1. amorphous Al2O3 film surface with an areal OH density of 7.2/nm², reaction O-H* + MoCl5 → O-MoCl4* + HCl at a full inhibitor layer of 1,2,4-triazole (bound by triazole + OH* → C2H2N3* + H2O; 2.7 per nm²), less one molecule per cell,, at a gas pressure of 10 Pa, in a 1.11 nm² simulation cell: transition-state theory on rev-vdW-DF2//r2SCAN+rVV10 (remark: not checked against measurements; one patch of a glass that a learned potential made; the slab has a lower form; with estimated vibrations) log10 of net reaction events per site per second at 250 °C, disregarding competing reactions 4.1, log10 of net reaction events per site per second at 400 °C, disregarding competing reactions 4.1, log10 of net reaction events per site per second at 550 °C, disregarding competing reactions 4.0
2. a-Si3N4 surface bearing 4.3 NH2 groups and 4.3 NH groups per nm², reaction N-H* + Ru(EtCp)(NC4H4) → N-Ru(NC4H4)* + EtCpH (Ru(EtCp)(NC4H4) = (ethylcyclopentadienyl)(pyrrolyl)ruthenium), at a gas pressure of 10 Pa, in a 1.16 nm² simulation cell: transition-state theory on optB88-vdW//r2SCAN+rVV10 (remark: r2SCAN+rVV10 missed its lab check on sticking probabilities; a structure isn't fully relaxed; its edge-sharing tetrahedra may be unusually reactive; one patch of a glass that a learned potential made; the product can fall back, so it assumes a further step that takes 1 s; the slab has a lower form; with estimated vibrations) log10 of net reaction events per site per second at 150 °C, disregarding competing reactions -20.7, log10 of net reaction events per site per second at 250 °C, disregarding competing reactions -19.5, log10 of net reaction events per site per second at 350 °C, disregarding competing reactions -18.4, log10 of net reaction events per site per second at 450 °C, disregarding competing reactions -15.7